When electrons in the conduction band of 2H-calcium digermanide is calculated with HSE06+SOC, the Seebeck coefficient at room temperature and a carrier concentration of 1e+18 cm⁻³ is -33 uV/K, the Seebeck coefficient at room temperature and a carrier concentration of 1e+19 cm⁻³ is -34 uV/K, the Seebeck coefficient at room temperature and a carrier concentration of 1e+20 cm⁻³ is -36 uV/K and the Seebeck coefficient at room temperature and a carrier concentration of 1e+21 cm⁻³ is -31 uV/K.